{"formula": "MnRuCoSn", "sg": "F-43m, No. 216", "xc": "LDA", "remark": "doubtful: it includes the strain energy of another functional's geometry", "ΔHf [eV atom⁻¹]": 0.04}